Calculated properties

Calculations on O4 S2 Si2 Sn1 in P1 with PBE+D3 (remark: doubtful: the cell and its end members may not have kept one structure) yield a SnSi2O6–SnSi2S6 mixing energy (C2 endmembers as reference) of -36.19 meV/atom.